Computed values

Formula  Space group  System  Method  Density of states within about 0.2 eV of the Fermi energy [states/eV per atom]
(0001) hexagonal Au3Cu3Ga surface  P6_3/m, #176  film thickness 6.7 Å  DFT (PBEsol)  0.419